fcc Ir symmetric tilt Σ5 (210)/[001] GB with Sn solute, A = 0.83 nm² per solute by DFT (r2SCAN) (remark: this method missed its lab check) → ΔE_seg for the most stable segregation site, bulk Ir substitutional reference (negative = attractive) -1.01 eV